We ran HSE06 ΔSCF on r2SCAN+rVV10 geometries on a surface O atom (bonded to 2 Hf, and to C of the adsorbate; 0.2 Å below the adsorbate-free surface's top heavy atom) beside intact adsorbed CO2 on clean m-HfO2(001) (areal coverage of 0.95 per square nanometer) (remark: its lab check passed, but had no case like this; the surface is metastable, as it has a lower form) and found that its EB(O 1s) (adsorbate-free surface E_vac = 0, calibrated to one experimental line) is 538.13 eV and its ΔEB(O 1s) relative to the substrate line is 2.09 eV.